Computed values

When the Ru(CH2CHCHCH2)(CO)3/H2O process for Ru, Ru(CH2CHCHCH2)(CO)3(g) + 11 H2O(g) → Ru(s) + 7 CO2(g) + 14 H2(g) is calculated with CCSD(T) with measured sublimation enthalpies, the ΔH_rxn(298 K) is 3.53 eV.
When the MoF6/Al(CH3)3 process for Mo, MoF6(g) + 6 Al(CH3)3(g) → Mo(s) + 6 Al(CH3)2F(g) + 3 C2H6(g) is calculated with ωB97M-V with measured sublimation enthalpies (remark: this method missed its lab check), the ΔH_rxn(298 K) is -10.69 eV.
When the reaction Ir(acac)(CO)2(g) + 2 AlI3(g) → IrAl(s) + Al(acac)I2(g) + 2 CO(g) + 2 I2(g) (acac: acetylacetonate) is calculated with ωB97M-V with measured sublimation enthalpies and rev-vdW-DF2's formation energy of the solid (remark: this method missed its lab check), the ΔH_rxn(298 K) is 0.36 eV.
When the reaction Rh(acac)(CO)2(g) + 3/2 Al(CH3)3(g) → Rh(s) + 3/2 Al(acac)(CH3)2(g) + 1/8 Hacac(g) + 3/8 CO2(g) (Hacac: acetylacetone (enol), acac: acetylacetonate) is calculated with ωB97M-V with measured sublimation enthalpies (remark: this method missed its lab check), the ΔH_rxn(298 K) is -4.73 eV.
When the deposition reaction MoO2Br2 + 5 SiH2Cl2 → MoSi2 + SiBr2 + 2 SiO + 10 HCl (solid MoSi2, all other species gaseous) is calculated with ωB97M(2) with measured sublimation enthalpies and rev-vdW-DF2's formation energy of the solid (remark: the same calculation in ωB97M-V missed its lab check), the ΔH_rxn(298 K) is 8.43 eV.
We ran CCSD(T) with measured sublimation enthalpies on the reaction Ir(cod)Cp(g) + 5/4 CH3CH2OH(g) → Ir(s) + 13/8 cod(g) + 5/4 CH3CHO(g) (cod: 1,5-cyclooctadiene) and found that its ΔH_rxn(298 K) is 0.58 eV.
We ran CCSD(T) with measured sublimation enthalpies and rev-vdW-DF2's formation energy of the solid on the reaction Ru(EtCp)2(g) + Al(CH3)3(g) → RuAl(s) + 2.12 cyclo[C(CHCH3)CHCHCHCH](g) + 7/10 H2(g) + 2.16 CH4(g) and found that its ΔH_rxn(298 K) is 0.66 eV.
When Ni(CH2CHCH2)2(g) + Si2H6(g) → NiSi2(s) + 2 CH3CHCH2(g) + 2 H2(g) is calculated with ωB97M-V with measured sublimation enthalpies and rev-vdW-DF2's formation energy of the solid (remark: this method missed its lab check), the ΔH_rxn(298 K) is -3.84 eV.
When the reaction Nb(CH3)3Cl2(g) + Si3H8(g) → NbSi2(s) + SiCl2(g) + 5/2 H2(g) + 3 CH4(g) is calculated with ωB97M(2) with measured sublimation enthalpies and rev-vdW-DF2's formation energy of the solid (remark: the same calculation in ωB97M-V missed its lab check), the ΔH_rxn(298 K) is -4.16 eV.
When the reaction 2/3 Ru3(CO)12(g) + 9 SiH2Cl2(g) → Ru2Si3(s) + 6 SiHCl3(g) + 8 CO(g) + 6 H2(g) is calculated with ωB97M(2) with measured sublimation enthalpies and rev-vdW-DF2's formation energy of the solid (remark: the same calculation in ωB97M-V missed its lab check), the ΔH_rxn(298 K) is 1.16 eV.
When the reaction 1/2 Co2(CO)8(g) + 4 SiH2I2(g) → CoSi2(s) + 2 SiI4(g) + 4 CO(g) + 4 H2(g) is calculated with ωB97M-V with measured sublimation enthalpies and rev-vdW-DF2's formation energy of the solid (remark: this method missed its lab check), the ΔH_rxn(298 K) is -1.25 eV.
We ran ωB97M(2) with measured sublimation enthalpies and rev-vdW-DF2's formation energy of the solid on the reaction Ta(N(CH3)2)5(g) + 4 SiH2I2(g) → TaSi2(s) + 2 SiI4(g) + 5 HCN(g) + 13/2 H2(g) + 5 CH4(g) (remark: the same calculation in ωB97M-V missed its lab check) and found that its ΔH_rxn(298 K) is 3.73 eV.